crystal  case  functional  remark  fraction of free carriers localised on layer 3 from the bottom at a hole concentration of 1×10¹³ cm⁻²  fraction of free carriers localised on layer 4 from the bottom at a hole concentration of 1×10¹³ cm⁻²  fraction of free carriers localised on layer 1 from the bottom at a hole concentration of 0.3×10¹³ cm⁻²  fraction of free carriers localised on layer 2 from the bottom at a hole concentration of 0.3×10¹³ cm⁻²  fraction of free carriers localised on layer 3 from the bottom at a hole concentration of 0.3×10¹³ cm⁻²  fraction of free carriers localised on layer 4 from the bottom at a hole concentration of 0.3×10¹³ cm⁻²
4-layer stack of BN in Ab Bc Ca Ab stacking  bottom-up stacking notation, uppercase anions, clamped-ion calculation with symmetric dual-gate doping and 300 K carriers  LDA  not checked against measurements  0.03  0.01  0.90  0.10  0.01  0.00
few-layer WS₂ (N = 4, stacking order AbA BcB AbA BcB)  bottom-up stacking notation, uppercase anions, clamped-ion calculation with symmetric dual-gate doping and 300 K carriers  LDA  not checked against measurements  0.35  0.11  0.11  0.43  0.36  0.10